Computed values

r2SCAN predicts that Nb_Ni in B2 AlNi in No. 221 (1 in 16) has a DOS within ~0.4 eV of E_F of 0.499 states/eV per atom. M11-L predicts that Hfᵢ[0] in AsBi₂Hf₄P in No. 164 (32-atom cell) has a DOS within ~0.4 eV of E_F of 0.389 states/eV per atom. PBEsol gives S_O in In₃O₂Sc₉ in No. 164 (1 in 4) a DOS within ~0.4 eV of E_F of 0.874 states/eV per atom. PBEsol gives C_N in NTiZr in No. 31 (1 in 8) a DOS within ~0.4 eV of E_F of 0.572 states/eV per atom. HISS predicts that Cd_Co (site 1 of 2) in Co₂FeNiSe₆ in No. 146 (1 in 6) has a DOS within ~0.4 eV of E_F of 0.212 states/eV per atom, a spin polarization near the Fermi level of 71.34 %, a cell spin magnetic moment of 9.239 μB and a largest atomic spin magnetic moment of 3.887 μB. optPBE-vdW predicts that Ta_Ti (5-fold site) in P₃Ti₅ in No. 193 (1 in 20) has a DOS within ~0.4 eV of E_F of 0.860 states/eV per atom. r2SCAN predicts that As_N in delta-NW (1 in 18) has a DOS within ~0.4 eV of E_F of 0.461 states/eV per atom. HISS gives F_B in hexagonal B₂Mg (1 in 48) a DOS within ~0.4 eV of E_F of 0.122 states/eV per atom. PBEsol gives As₄Cd in No. 14 a DOS within ~0.4 eV of E_F of 0.124 states/eV per atom. PBEsol gives a neutral W-on-Hf antisite in Hf2WGa2 in P4/mbm (30-atom cell) a DOS within ~0.4 eV of E_F of 0.497 states/eV per atom. HSE06 predicts that Ru_Pd in GePdTi in No. 157 (1 in 9) (remark: doubtful: the average over energy may be far from the value at the Fermi level itself, and can even change the other way) has a DOS within ~0.4 eV of E_F of 0.388 states/eV per atom. r2SCAN gives CeCoGe₃ in No. 107 a DOS within ~0.4 eV of E_F of 1.805 states/eV per atom. r2SCAN gives CoFe₃Ge₃Ni₂ in No. 38 a DOS within ~0.4 eV of E_F of 0.641 states/eV per atom, a spin polarization near the Fermi level of -50.93 % and a largest atomic spin magnetic moment of 2.753 μB. HISS predicts that Ir₂La₃ in No. 148 has a DOS within ~0.4 eV of E_F of 0.628 states/eV per atom. HSE06 gives YbCuSb in P63/mmc (remark: doubtful) a DOS within ~0.4 eV of E_F of 0.065 states/eV per atom. PBEsol predicts that Fe₂NNiPt in No. 123 has a DOS within ~0.4 eV of E_F of 0.835 states/eV per atom, a spin polarization near the Fermi level of -54.08 % and a largest atomic spin magnetic moment of 2.446 μB. mBEEF gives Bi_Hf (site 2 of 4) in C₂Hf₄N₅Ti₃ in No. 160 (25% Bi) a DOS within ~0.4 eV of E_F of 0.243 states/eV per atom. LDA predicts that N₄TiV₂Zr in No. 160 has a DOS within ~0.4 eV of E_F of 0.601 states/eV per atom. HSE06 predicts that C_N (site 3 of 6) in N₆NbTi₂Zr₃ in No. 156 (16.7% C) has a DOS within ~0.4 eV of E_F of 0.282 states/eV per atom. r2SCAN predicts that Y_Ca (16-fold site) in Au₂Ca₃Ga₇ in No. 12 (1 in 9) has a DOS within ~0.4 eV of E_F of 0.331 states/eV per atom. HSE06 gives Ta5Nb5W2 in C2/m a DOS within ~0.4 eV of E_F of 0.941 states/eV per atom. PBEsol gives H substituting for O in NbO in Pm-3m (1 in 12) a DOS within ~0.4 eV of E_F of 0.388 states/eV per atom. PBEsol predicts that Cd substituting for Mn in MnBiO4 in Cmmm (1 in 4) has a DOS within ~0.4 eV of E_F of 0.235 states/eV per atom, a spin polarization near the Fermi level of 15.75 %, a cell spin magnetic moment of 8.903 μB and a largest atomic spin magnetic moment of 2.692 μB. r2SCAN predicts that Sn_Ti (7-fold site) in Se₄Ti₅ in No. 87 (1 in 15) has a DOS within ~0.4 eV of E_F of 0.654 states/eV per atom.